DFT-r2SCAN run on GaPO4 (I-4) (remark: without LO-TO splitting) finished: top zone-centre optical mode = 1063 cm-1
DFT-r2SCAN run on KLa5Ti5O18 (R3) (remark: without LO-TO splitting) finished: top zone-centre optical mode = 806 cm-1
DFT-r2SCAN run on InBAs2 (I-42d) (remark: without LO-TO splitting) finished: top zone-centre optical mode = 572 cm-1
DFT-r2SCAN run on cubic boron antimonide (remark: without LO-TO splitting) finished: top zone-centre optical mode = 599 cm-1